DFT results

When the complex formed by a fluorine substitutional on oxygen and a germanium substitutional on gallium (F_O–Ge_Ga) in monoclinic Ga2O3 (net charge 0, O and Ga sites with O–Ga bond lengths of 1.84–1.94 Å (×3) and 1.84–1.87 Å (×4) respectively) is calculated with DFT (r2SCAN), the mean QTAIM charge q(O) of 3 atoms 3.0 Å from the centre of the defect is -1.30 e, the net atomic charge from Bader analysis for one O atom 3.4 Å from the center of the defect is -1.30 e, the net atomic charge from Bader analysis for one Ga atom 3.4 Å from the center of the defect is 1.99 e, the mean QTAIM charge q(O) of 2 atoms 3.5 Å from the centre of the defect is -1.30 e, the net atomic charge from Bader analysis for one O atom 3.6 Å from the center of the defect is -1.30 e and the net atomic charge from Bader analysis for one Ga atom 3.7 Å from the center of the defect is 1.91 e.
When the surface step AlH(CH3)2Cl* → AlH(CH3)Cl* + CH3* on aluminum/copper-terminated θ-CuAl2(101) is calculated with optB88-vdW//rev-vdW-DF2 (remark: this method puts whole depositions too far uphill; a bond is so stretched that an adsorbate may be little more than its pieces), the reaction energy for separately adsorbed reactants and products is -0.06 eV.
We ran r2SCAN on r2SCAN+rVV10 geometries on an O atom (bonded to C and Al, and to Cu of the surface; one of 2 alike) of intact adsorbed Al(OMe)3 on clean Cu(111) (coverage 1.14 × 10¹⁴ cm⁻²) and found that its ground-state q_Bader(O) is -1.33 e, its atoms-in-molecules (AIM) charge on O with the core vacancy present and its charge counted is -0.80 e, its increase in the adsorbate's Bader electron population with the core hole (an overestimate of the charge transfer) is 0.44 and its max–min spread in initial-state O 1s chemical shifts among like atoms is 0.06 eV.
We ran r2SCAN+rVV10 on the Ni_W-V_Se defect pair in a free-standing 2H-WSe2 monolayer (remark: such values missed their lab check) and found that its (-1/-2) charge transition level above the VBM is 2.13 eV, its (-1/-2) charge transition level below the CBM is -0.42 eV and its (-1/-2) charge transition level relative to the vacuum level is -3.22 eV.
When a C atom (bonded to 3 H and Si, and to Al of the surface; one of 2 alike) of intact adsorbed SiMe3Cl on F/AlN(0001) at θ = 0.75 F per surface Al (coverage 1.00 × 10¹⁴ cm⁻²) is calculated with r2SCAN ΔSCF on r2SCAN+rVV10 geometries (remark: not checked against measurements; the slab has an unscreened polarization field; at best metastable, as a reacted form is lower; a bond of the surface opens), the C 1s core-level shift with respect to C bound to 3 H and Si in gaseous trimethylchlorosilane is 0.65 eV, the initial-state contribution to the C 1s core-level binding-energy shift relative to C bonded to 3 H and Si in gaseous SiMe3Cl is 2.16 eV and the ΔBE_FS(C 1s) vs. C bonded to 3 H and Si in gas-phase (CH3)3SiCl is -1.51 eV.
We ran TASK on substitutional Sc on an Hf site near the amorphous HfO2/amorphous SiO2 interface (interface 2, depth 0.0 Å into a-HfO2, 7 oxygen neighbors) (remark: one site in one model; shallow levels aren't counted; a charge that is stable in HSE06 wasn't tried in r2SCAN) and found that its stable charge state across the a-HfO2 band gap is -1 e.
When the conversion of [Hf(OH)2(H2O)6]²⁺ to [Hf(C7H4O3)(H2O)6]²⁺ in water with uptake of one C7H6O3 and loss of 2 H2O (ligand, in any protonation state: salicylate) is calculated with PBE0-D3(BJ)/SMD//B3LYP-D4 with no outer waters (remark: not checked against measurements, and ωB97M-V/SMD's mean absolute error on binding constants is 9.3 log units), the log_10 K (25 °C) is 5.3.
When a Zn atom (bonded to 4 O; 3.82 Å from the defect) at interstitial H (charge +1; as a hydroxyl; nearest metals Zn at 2.3 Å, Ga at 2.4 Å, Zn at 2.5 Å, Ga at 2.7 Å and Ga at 3.2 Å) in a-Ga-Zn-O (cation ratio Ga:Zn = 2:1) is calculated with DFT (r2SCAN) (remark: such values missed their lab check; a learned potential made the glass; includes a lasting rearrangement of the glass), the electric quadrupole interaction constant C_Q(⁶⁷Zn) is 22.8 MHz and the asymmetry parameter of the nuclear quadrupole interaction is 0.39.
We ran TASK on r2SCAN geometries on N-doped ZnSe (F-43m, 6.25% of Se sites substituted, 1.4×10²¹ cm⁻³) (neutral dopants in a periodic supercell, undoped r2SCAN lattice parameters, without SOC) (remark: the same calculation in HSE06 missed its lab check) and found that its doping-induced increase in optical bandgap is 0.094 eV, its optical effective mass of the valence-band holes is 0.772 m_0 and its bare free-carrier plasmon energy is 1.57 eV.
When an O atom (in HOZn; bonded to H and Zn, and to Zn of the surface) of the adsorbed product of the step O-ZnEt* + OH → O-Zn(OH)* + Et (earlier: ZnEt2 binds at O-H and loses Et as C2H6) on hydroxylated wurtzite ZnO(0001), with 5.6 bridging OH per nm² (coverage 0.92 per nm²) is calculated with HSE06 ΔSCF on r2SCAN+rVV10 geometries (remark: its lab check passed, but had no case like this; the slab has an unscreened polarization field; the slab's own field lowers the top's lines by roughly 0.2 eV against the substrate's; the product may have lower forms), the BE(O 1s) relative to E_vac of the surface prior to adsorption (single-line experimental calibration) is 534.80 eV and the O 1s CLS relative to the substrate component is 1.68 eV.
We ran DFT-PBEsol on the band of the O-H stretch of hydrogen-bonded OH bonded to two Hf (2 modes per cell) at the reacting site before the step O-H* + MoOCl4 → O-MoOCl3* + HCl on hydroxylated monoclinic HfO2(-111) with terminal and bridging OH densities of 2.3 and 2.3 nm⁻² respectively (computational cell 1.3 nm² in area) (remark: not checked against measurements; other bonds also changed, which the equation doesn't show; rough, from few k-points) and found that its IR intensity per cell summed over both in-plane directions is 5000 km/mol.
When extra O atom at an interstitial site near the amorphous HfO2/amorphous In3GaZn2O8 interface (at a depth of 5.1 Å in amorphous HfO2 from interface 1, bonded to 3 Hf + 1 O for q = +2 and to 3 Hf for q = -2) is calculated with hybrid DFT (HSE06) (remark: one site in one model; a metastable level; the defect moves or rebonds away from this site; this method missed its lab check), the thermodynamic charge-state transition energy (0/-1) measured from the valence band top of amorphous In3GaZn2O8 is 1.37 eV, the separation between the amorphous In3GaZn2O8 conduction-band edge and the 0/-1 trap level, EC − Et is 0.90 eV, the thermodynamic charge-state transition energy (0/-1) measured from the valence band top of amorphous HfO2 is 1.81 eV and the separation between the amorphous HfO2 conduction-band edge and the 0/-1 trap level, EC − Et is 3.74 eV.
When an In atom (bonded to 5 O; 2.93 Å from the defect) at an O vacancy (charge 0; the missing O was bonded to 1 In and 3 Zn; nearest metals Zn at 1.5 Å, Zn at 1.7 Å, Zn at 1.8 Å, In at 2.8 Å and In at 2.9 Å) in amorphous In-Zn oxide (In:Zn = 1:2) is calculated with DFT (r2SCAN) (remark: not checked against measurements; a learned potential made the glass; with the core hole its sign may differ), the In 1s BE shift (initial state only) vs. mean In BE of the defect-free film is 0.22 eV and the In 1s BE shift (initial state only, same atom, defective minus pristine) is -0.05 eV.
When an O atom (neighbours In at 2.11 Å (which has 6 O), In at 2.11 Å (5 O), In at 2.20 Å (6 O)) in a-In-Zn-O (cation ratio In:Zn = 2:1) (undefected host, quenched structure no. 4, broadening width 1 eV, energies corrected to reproduce the experimental peak in ZnO) is calculated with r2SCAN with a full core hole (remark: not checked against measurements; a learned potential made the glass), the oxygen K-edge photoabsorption cross section at peak 1 of 2 is 1.31 Mb and the σ_abs at O K-edge peak 2 of 2 is 0.62 Mb.
When interstitial Co in diamond-cubic Ge [Fd-3m] (charge +1, 2 unpaired electrons, no free-carrier scattering, 1e20 defects/cm³) is calculated with r2SCAN + T-matrix and Boltzmann transport (remark: this method missed its lab check on dopants that give free carriers; leaves out scattering by the defect's spin or reorientation), the κL (300 K, boundary MFP 20 nm) is 7.34 W/(m·K), the κL (300 K, boundary MFP 100 nm) is 15.1 W/(m·K) and the κL (300 K, boundary MFP 1000 nm) is 26.8 W/(m·K).
When diamond (Fd-3m) with Tl on 1.56% of the C sites (2.8×10²¹ cm⁻³) (periodic array of neutral dopants, at the undoped r2SCAN lattice, no spin-orbit coupling) is calculated with LAK on r2SCAN geometries (remark: not checked against measurements), the M_tot per dopant is 1 μB, the local magnetization on Tl is 0.18 μB and the magnetic moment on the atoms neighboring Tl is 0.38 μB.